Computed values

We ran Boltzmann equation in r2SCAN+U on wolframite-type MoMnO4 (remark: without scattering by spins) and found that its maximum-to-minimum directional phonon thermal conductivity ratio at 300 K from r²SCAN+U is 2.62, its lowest directional κ_L at 300 K (r²SCAN+U) is 2.72 W m⁻¹ K⁻¹ and its directionally averaged κ_L at 300 K (BTE, r2SCAN+U) is 4.76 W m⁻¹ K⁻¹.
When MoInO4 (Cmmm, No. 65) is calculated with Boltzmann equation in r2SCAN+U (remark: without scattering by spins), the maximum-to-minimum directional phonon thermal conductivity ratio at 300 K from r²SCAN+U is 2.87, the lowest directional κ_L at 300 K (r²SCAN+U) is 9.74 W m⁻¹ K⁻¹ and the directionally averaged κ_L at 300 K (BTE, r2SCAN+U) is 17.31 W m⁻¹ K⁻¹.
When CuGdO2 (R-3m, No. 166) is calculated with Boltzmann equation in r2SCAN+U (remark: without scattering by spins), the maximum-to-minimum directional phonon thermal conductivity ratio at 300 K from r²SCAN+U is 1.03, the lowest directional κ_L at 300 K (r²SCAN+U) is 17.85 W m⁻¹ K⁻¹ and the directionally averaged κ_L at 300 K (BTE, r2SCAN+U) is 18.03 W m⁻¹ K⁻¹.
We ran Boltzmann equation in r2SCAN+U on Cu5Li2Si4O14 (P-1, No. 2) (remark: without scattering by spins) and found that its maximum-to-minimum directional phonon thermal conductivity ratio at 300 K from r²SCAN+U is 2.75, its lowest directional κ_L at 300 K (r²SCAN+U) is 2.18 W m⁻¹ K⁻¹ and its directionally averaged κ_L at 300 K (BTE, r2SCAN+U) is 4.36 W m⁻¹ K⁻¹.
When Mn5OF11 (P1, No. 1) is calculated with Boltzmann equation in r2SCAN+U (remark: without scattering by spins), the maximum-to-minimum directional phonon thermal conductivity ratio at 300 K from r²SCAN+U is 1.64, the lowest directional κ_L at 300 K (r²SCAN+U) is 1.02 W m⁻¹ K⁻¹ and the directionally averaged κ_L at 300 K (BTE, r2SCAN+U) is 1.36 W m⁻¹ K⁻¹.
When RhNiTeO6 (P4_2nm, No. 102) is calculated with Boltzmann equation in r2SCAN+U (remark: without scattering by spins), the maximum-to-minimum directional phonon thermal conductivity ratio at 300 K from r²SCAN+U is 1.38, the lowest directional κ_L at 300 K (r²SCAN+U) is 25.46 W m⁻¹ K⁻¹ and the directionally averaged κ_L at 300 K (BTE, r2SCAN+U) is 28.66 W m⁻¹ K⁻¹.
When Fe8O9 (P-1, No. 2) is calculated with Boltzmann equation in r2SCAN+U (remark: without scattering by spins), the maximum-to-minimum directional phonon thermal conductivity ratio at 300 K from r²SCAN+U is 1.17, the lowest directional κ_L at 300 K (r²SCAN+U) is 3.77 W m⁻¹ K⁻¹ and the directionally averaged κ_L at 300 K (BTE, r2SCAN+U) is 4.10 W m⁻¹ K⁻¹.
When La5Mo2O12 (C2) is calculated with Boltzmann equation in r2SCAN+U (remark: without scattering by spins), the maximum-to-minimum directional phonon thermal conductivity ratio at 300 K from r²SCAN+U is 1.3, the lowest directional κ_L at 300 K (r²SCAN+U) is 3.76 W m⁻¹ K⁻¹ and the directionally averaged κ_L at 300 K (BTE, r2SCAN+U) is 4.22 W m⁻¹ K⁻¹.
We ran Boltzmann equation in r2SCAN+U on ZrCrO4 (C2/c, No. 15) (remark: without scattering by spins) and found that its maximum-to-minimum directional phonon thermal conductivity ratio at 300 K from r²SCAN+U is 1.62, its lowest directional κ_L at 300 K (r²SCAN+U) is 5.51 W m⁻¹ K⁻¹ and its directionally averaged κ_L at 300 K (BTE, r2SCAN+U) is 6.99 W m⁻¹ K⁻¹.
When Ni9O10 (P-1) is calculated with Boltzmann equation in r2SCAN+U (remark: without scattering by spins), the maximum-to-minimum directional phonon thermal conductivity ratio at 300 K from r²SCAN+U is 1.28, the lowest directional κ_L at 300 K (r²SCAN+U) is 10.48 W m⁻¹ K⁻¹ and the directionally averaged κ_L at 300 K (BTE, r2SCAN+U) is 12.21 W m⁻¹ K⁻¹.
When Ca2NiWO6 (P21/c) is calculated with Boltzmann equation in r2SCAN+U (remark: without scattering by spins), the maximum-to-minimum directional phonon thermal conductivity ratio at 300 K from r²SCAN+U is 1.2, the lowest directional κ_L at 300 K (r²SCAN+U) is 4.67 W m⁻¹ K⁻¹ and the directionally averaged κ_L at 300 K (BTE, r2SCAN+U) is 5.10 W m⁻¹ K⁻¹.
We ran Boltzmann equation in r2SCAN+U on ZnTiVP3O12 (R3c, No. 161) (remark: without scattering by spins) and found that its maximum-to-minimum directional phonon thermal conductivity ratio at 300 K from r²SCAN+U is 1.1, its lowest directional κ_L at 300 K (r²SCAN+U) is 1.70 W m⁻¹ K⁻¹ and its directionally averaged κ_L at 300 K (BTE, r2SCAN+U) is 1.79 W m⁻¹ K⁻¹.
We ran Boltzmann equation in r2SCAN+U on ilmenite TiNiO3 (remark: without scattering by spins) and found that its maximum-to-minimum directional phonon thermal conductivity ratio at 300 K from r²SCAN+U is 1.05, its lowest directional κ_L at 300 K (r²SCAN+U) is 12.01 W m⁻¹ K⁻¹ and its directionally averaged κ_L at 300 K (BTE, r2SCAN+U) is 12.20 W m⁻¹ K⁻¹.
When CoI2O6 (P2_1, No. 4) is calculated with Boltzmann equation in r2SCAN+U (remark: without scattering by spins), the maximum-to-minimum directional phonon thermal conductivity ratio at 300 K from r²SCAN+U is 1.76, the lowest directional κ_L at 300 K (r²SCAN+U) is 1.53 W m⁻¹ K⁻¹ and the directionally averaged κ_L at 300 K (BTE, r2SCAN+U) is 2.24 W m⁻¹ K⁻¹.
We ran Boltzmann equation in r2SCAN+U on Ba4FeTaO8 (Cmmm) (remark: without scattering by spins) and found that its maximum-to-minimum directional phonon thermal conductivity ratio at 300 K from r²SCAN+U is 1.4, its lowest directional κ_L at 300 K (r²SCAN+U) is 3.54 W m⁻¹ K⁻¹ and its directionally averaged κ_L at 300 K (BTE, r2SCAN+U) is 4.41 W m⁻¹ K⁻¹.
We ran Boltzmann equation in r2SCAN+U on ilmenite-type SnMnO3 (R-3, No. 148) (remark: without scattering by spins) and found that its maximum-to-minimum directional phonon thermal conductivity ratio at 300 K from r²SCAN+U is 1.33, its lowest directional κ_L at 300 K (r²SCAN+U) is 7.04 W m⁻¹ K⁻¹ and its directionally averaged κ_L at 300 K (BTE, r2SCAN+U) is 8.58 W m⁻¹ K⁻¹.